* CdV2O4 (Cmcm): GGA-PBEsol (remark: not the ground state) density 6.648 g/cm³, mean distance to the nearest neighbour 2.003 Å, mean distance from the Cd site to its 6 nearest neighbours 2.321 Å [expt.: CdV2O4 (Fd-3m): density = 5500 kg/m³]
* Sr6Al2O (Fm-3m): r2SCAN meta-GGA density 3.323 g/cm³, mean distance to the nearest neighbour 2.824 Å, lattice constant a 10.60 Å, mean distance from the Al site to its 12 nearest neighbours 3.748 Å